We ran r²SCAN on Pd2AgZn3 [No. 123] and found that its real part of the relative permittivity at 633 nm is -12 and its ε2 at 633 nm is 5.5.
We ran r2SCAN+rVV10 on Y4SnTe2Se [P2/m] and found that its real part of the relative permittivity at 633 nm is 4.5 and its ε2 at 633 nm is 7.5.
When Mg4PdAg2In [No. 166] is calculated with r²SCAN, the real part of the relative permittivity at 633 nm is -27 and the ε2 at 633 nm is 23.
When RhCu5Al6 [No. 65] is calculated with r²SCAN, the real part of the relative permittivity at 633 nm is -2.8 and the ε2 at 633 nm is 29.
When Ca2MgCu [No. 63] is calculated with r²SCAN, the real part of the relative permittivity at 633 nm is -9.2 and the ε2 at 633 nm is 9.9.
We ran r²SCAN on Ba2Ag4InGe3 [No. 115] and found that its real part of the relative permittivity at 633 nm is -6.0 and its ε2 at 633 nm is 8.8.
When Pt7Ag6 [No. 166] is calculated with r²SCAN, the real part of the relative permittivity at 633 nm is -9.5 and the ε2 at 633 nm is 20.
When CaPd2Al3 [P6/mmm] is calculated with r²SCAN, the real part of the relative permittivity at 633 nm is -12 and the ε2 at 633 nm is 10.
We ran r²SCAN on Ba2NiPdZn6 [No. 225] and found that its real part of the relative permittivity at 633 nm is 12 and its ε2 at 633 nm is 13.
We ran r2SCAN+U+rVV10 on TiF [P3m1] and found that its real part of the relative permittivity at 633 nm is 3.5 and its ε2 at 633 nm is 11.
We ran r²SCAN on CaNi6Al12 [No. 166] and found that its real part of the relative permittivity at 633 nm is -0.62 and its ε2 at 633 nm is 33.
We ran r²SCAN on ScHfW4 [F-43m] and found that its real part of the relative permittivity at 633 nm is 6.3 and its ε2 at 633 nm is 31.
We ran r²SCAN on CuZn5 [Amm2] and found that its real part of the relative permittivity at 633 nm is -3.0 and its ε2 at 633 nm is 45.
We ran r²SCAN on Y2GaP [No. 63] and found that its real part of the relative permittivity at 633 nm is 9.3 and its ε2 at 633 nm is 13.
We ran r²SCAN on HfNb3Ga2C2 [No. 156] and found that its real part of the relative permittivity at 633 nm is 6.0 and its ε2 at 633 nm is 18.
When Y2Au4CdIn [No. 123] is calculated with r²SCAN, the real part of the relative permittivity at 633 nm is -15 and the ε2 at 633 nm is 10.
We ran r²SCAN on Ni3RhPt2 [No. 123] and found that its real part of the relative permittivity at 633 nm is -18 and its ε2 at 633 nm is 26.
We ran r²SCAN on Ni2MnGa [No. 139] and found that its real part of the relative permittivity at 633 nm is 0.77 and its ε2 at 633 nm is 13.
When NdBe13 [No. 226] is calculated with r²SCAN, the real part of the relative permittivity at 633 nm is 3.0 and the ε2 at 633 nm is 15.
We ran r²SCAN on Sc3Cu3Zn8 [No. 71] and found that its real part of the relative permittivity at 633 nm is -10 and its ε2 at 633 nm is 15.
We ran r²SCAN on LaNi4As2 [R-3m] and found that its real part of the relative permittivity at 633 nm is 1.8 and its ε2 at 633 nm is 14.
We ran r²SCAN on LaNi2SnGe [No. 129] and found that its real part of the relative permittivity at 633 nm is -0.50 and its ε2 at 633 nm is 15.
When Sr2Ir2AlSi [No. 99] is calculated with r²SCAN, the real part of the relative permittivity at 633 nm is 1.3 and the ε2 at 633 nm is 12.
We ran r2SCAN+rVV10 on SrLa2As3 [No. 164] and found that its real part of the relative permittivity at 633 nm is 3.2 and its ε2 at 633 nm is 5.2.